Simulation summary

At the optB88-vdW//rev-vdW-DF2 level, the reaction Rh(CH2CHCHCH2)(Cp)* → Rh(Cp)* + CH2CHCHCH2* on Rh(211) precovered with 7.9 O per nm² (1.78 nm² surface supercell) (remark: the same calculation in rev-vdW-DF2 missed its lab check on clean surfaces' barriers; the surface itself rearranges; the layer rearranges into a higher form than its reference, and a lower one may exist; only an estimate, as no saddle converged; it binds differently on the clean surface) shows an E_TS(covered) − E_TS(clean), both relative to the gas phase of 2.06 eV. At the rev-vdW-DF2 level, the reaction Ru(PhEt)(chd)* → Ru(PhEt)* + chd* on Ru(0001) precovered with 0.6 PhEt per nm² (1.59 nm² cell, PhEt: ethylbenzene, chd: 1,3-cyclohexadiene) (remark: this method missed its lab check on clean surfaces' barriers; the barrier may be too high, as the path starts above the reactants' lowest state; the clean surface's value is doubtful; further bonds break past the saddle; it binds differently on the clean surface) shows an E_TS(covered) − E_TS(clean), both relative to the gas phase of 2.57 eV. According to RPBE//rev-vdW-DF2, the reaction H2* + Cl* → HCl* + H* on Si-terminated Mo3Si(110) precovered with 8.9 Cl per nm² (1.35 nm² surface supercell) (remark: the layer rearranges into a higher form than its reference, and a lower one may exist; the barrier may be too low, as DFT didn't follow the whole path; it binds differently on the clean surface) has an E_TS(covered) − E_TS(clean), both relative to the gas phase of 2.00 eV. At the optB88-vdW//rev-vdW-DF2 level, the reaction Ir(acac)3* → Ir(acac)2* + acac* on Ir(211) precovered with 2.2 B per nm² (1.82 nm² cell, acac: acetylacetonate) (remark: the same calculation in rev-vdW-DF2 missed its lab check on clean surfaces' barriers; DFT didn't follow the whole path; the clean surface's value is doubtful) shows an E_TS(covered) − E_TS(clean), both relative to the gas phase of -0.23 eV. According to RPBE//rev-vdW-DF2, N(CH3)2 elimination from Al(N(CH3)2)3* to Al(N(CH3)2)2* + N(CH3)2* on Al-terminated RuAl(100) with an Cl precoverage of 5.0 per nm² (1.61 nm² surface supercell) (remark: the layer rearranges into a higher form than its reference, and a lower one may exist; it binds differently on the clean surface) has an E_TS(covered) − E_TS(clean), both relative to the gas phase of 1.20 eV. At the optB88-vdW//rev-vdW-DF2 level, cleavage of SiH2Cl2* into SiHCl2* and H* on CoSi(100) with Co/Si termination and 1.9 preadsorbed Cp per nm² (1.56 nm² surface supercell) (remark: the same calculation in rev-vdW-DF2 missed its lab check on clean surfaces' barriers; the clean surface's value is doubtful; the clean surface's cell may differ in width) shows an E_TS(covered) − E_TS(clean), both relative to the gas phase of -0.28 eV. At the rev-vdW-DF2 level, the reaction CH3CH2I* → CH3CHI* + H* on Mo(110) precovered with 1.7 C6H6 per nm² (1.75 nm² cell) (remark: this method missed its lab check on clean surfaces' barriers; the clean surface's value is doubtful; only an estimate, as no saddle converged; a reactant or product has no intact minimum; the clean surface's cell may differ in width; further bonds break past the saddle) shows an E_TS(covered) − E_TS(clean), both relative to the gas phase of -0.04 eV. At the r2SCAN+rVV10//rev-vdW-DF2 level, the reaction Ni(iPr-amd)2* → Ni(iPr-amd)* + iPr-amd* on Al/Ni-terminated NiAl(110) precovered with 7.3 CH3 per nm² (1.64 nm² cell, iPr-amd: N,N'-diisopropylacetamidinate) (remark: the same calculation in rev-vdW-DF2 missed its lab check on clean surfaces' barriers; the barrier may be too high, as the path starts above the reactants' lowest state; the clean surface was searched harder than the layer; only an estimate, as no saddle converged; it binds differently on the clean surface) shows an E_TS(covered) − E_TS(clean), both relative to the gas phase of 3.46 eV. According to r2SCAN+rVV10//rev-vdW-DF2, the reaction Cu(hfac)(cod)* → Cu(hfac)* + cod* on Al-terminated θ-CuAl2(001) precovered with 21.9 Cu per nm² (1.83 nm² cell, cod: 1,5-cyclooctadiene, hfac: hexafluoroacetylacetonate) (remark: the same calculation in rev-vdW-DF2 missed its lab check on clean surfaces' barriers; the barrier may be far too high, as the path may not begin at the reactant's lowest pose; counts from the reactant's rearranged layer; the top may be too high, as its layer is in a higher form than the reactant's; the layer is metastable; only an estimate, as no saddle converged; it binds differently on the clean surface) has an E_TS(covered) − E_TS(clean), both relative to the gas phase of -0.11 eV.